With transition-state theory on ωB97M-V//r²SCAN+rVV10, we obtain for the reaction O-VO(OiPr)2* + H2O → O-VO(OH)(OiPr)* + iPrOH (co-reactant's ligand exchange; following O-H* + VO(OiPr)3 → O-VO(OiPr)2* + iPrOH; the grafted V is bonded to one O of the surface) on OH-terminated α-cristobalite SiO2(101), 4.9 single SiOH/nm² (cell cross-section 1.63 nm² parallel to the surface) (remark: r2SCAN+rVV10 missed its lab check on barriers; the products lie above the transition state; the reference surface relaxed to a lower form) a lg(k/s⁻¹), adsorbed state → TS, at 300 °C of 5.3 and a lg(k/s⁻¹), adsorbed state → TS, at 400 °C of 6.2.